{"compound": "LaMg2Ga4", "space_group": "Immm", "method": "r²SCAN", "maximum ρλ over the transport axes [×10⁻¹⁶ Ω m²]": 44.5}
{"compound": "NbCoAs", "space_group": "Pnma", "method": "r²SCAN", "maximum ρλ over the transport axes [×10⁻¹⁶ Ω m²]": 31.3, "current spin polarisation P [%]": 41}
{"compound": "orthorhombic Zr3Fe4Ge2Si2", "space_group": "Immm", "method": "r²SCAN", "maximum ρλ over the transport axes [×10⁻¹⁶ Ω m²]": 38.8}
{"compound": "tetragonal LaAuZnGe2", "space_group": "I-4m2", "method": "r²SCAN", "maximum ρλ over the transport axes [×10⁻¹⁶ Ω m²]": 30.4}
{"compound": "HoCoSn", "space_group": "Pnma", "method": "r²SCAN", "maximum ρλ over the transport axes [×10⁻¹⁶ Ω m²]": 44.3}
{"compound": "monoclinic Zr8C3N2", "space_group": "C2/m", "method": "r²SCAN", "maximum ρλ over the transport axes [×10⁻¹⁶ Ω m²]": 43.6}
{"compound": "orthorhombic La3BiTe2", "space_group": "Immm", "method": "r²SCAN+rVV10", "maximum ρλ over the transport axes [×10⁻¹⁶ Ω m²]": 20.3}
{"compound": "hexagonal YPtCu", "space_group": "P-6m2", "method": "r²SCAN", "maximum ρλ over the transport axes [×10⁻¹⁶ Ω m²]": 16.9}
{"compound": "CrGa2", "space_group": "P4/mmm", "method": "r²SCAN", "maximum ρλ over the transport axes [×10⁻¹⁶ Ω m²]": 23.2}
{"compound": "monoclinic Sr2ZnPtO6", "space_group": "P21/c", "method": "r²SCAN", "maximum ρλ over the transport axes [×10⁻¹⁶ Ω m²]": 54.5, "current spin polarisation P [%]": -100}
{"compound": "tetragonal SrMgIn2", "space_group": "P4/mmm", "method": "r²SCAN", "maximum ρλ over the transport axes [×10⁻¹⁶ Ω m²]": 29.0}
{"compound": "monoclinic Ti6RuAl", "space_group": "C2/m", "method": "r²SCAN", "maximum ρλ over the transport axes [×10⁻¹⁶ Ω m²]": 21.9}